crystal; symmetry; system; theory; semilocal IP [eV]; semilocal electron affinity χ = E_vac − E_C [eV]
ordered Mg₀.₅Zn₀.₅O; #65; (110) surface plane; r2SCAN+rVV10; 6.53; 3.99
Cd(SH)Cl; P63mc; (10-10) surface, atoms: as cut; r2SCAN+rVV10; 7.13; 4.16